rev-vdW-DF2//r2SCAN+rVV10 gives the ligand transfer F* + TiBr4 → Br* + TiFBr3, which hands Br to a top Si atom (originally bonded to 3 O and 1 F) on alpha-cristobalite SiO2 (101) surface bearing 4.9 F per square nanometre (1.63 nm² cell) (remark: r2SCAN+rVV10 missed its lab check on barriers) an Ea from the adsorbed state of 1.31 eV, an apparent activation barrier relative to the separated reactants of 1.01 eV, an energy barrier of the back reaction from the adsorbed products of 1.00 eV and a maximum energy climb along the path through desorption, from any state to a later one of 1.31 eV.
HSE06-D3(BJ)//r2SCAN+rVV10 gives the reaction SiH2I2(g) → SiH2I* + I* (dissociative adsorption; SiH2I goes to the Si rest atom and I to the Si adatom) at an adatom and the nearest rest atom (bare Si and bare Si) on clean Si(111)-2×2 with adatoms (1.54 nm² cell) (remark: r2SCAN+rVV10 missed its lab check on barriers) an Ea from the adsorbed state of 0.32 eV, a relative energy of the transition state (zero = separated reactants) of -0.60 eV, an activation energy for the back reaction of 2.25 eV and a max(Ej − Ei) over all states i and later states j of the reaction path of 0.32 eV.
HSE06-D3(BJ)//r2SCAN+rVV10 gives the etch step (*Ge)GeBr3 + Br(g) → *Ge• + GeBr4(g) (Br• breaking the last Ge-Ge back bond; once the site has reacted with 2 HBr) on dimer-reconstructed Ge(100)-(2×1) surface with each dimer atom capped by one H (1.28 nm² cell) (remark: this method missed its lab check on barriers; a barrierless path may exist; its electronic state is in doubt; semilocal DFT tends to lower or remove radicals' barriers) a transition-state energy relative to the initial state of the path of 0.36 eV and an energy barrier of the back reaction from the adsorbed products of 0.93 eV.
r2SCAN+rVV10 gives the reaction Al-N-H* + SiH2Cl2 → Al-N-SiH2Cl* + HCl (next cycle's ligand exchange; following N-H* + AlMe3 → N-AlMe2* + CH4 and then N-AlMe2* + NH3 → N-AlMe(NH2)* + CH4 and then N-AlMe(NH2)* + NH3 → N-Al(NH2)2* + CH4; the grafted Al is bonded to one N and two NH2 of the surface) on NH2/NH-terminated β-Si3N4(0001) (6.0 and 6.0 nm⁻², respectively) (1.50 nm² cell) (remark: this method missed its lab check on barriers) an activation energy Ea measured from the adsorbed state of 0.46 eV, a transition state energy ETS referenced to the non-interacting reactants of -0.91 eV, a back-reaction barrier from the surface-bound products of 0.04 eV and a largest energy rise from any state to any later state along the reaction coordinate, including product desorption of 1.25 eV.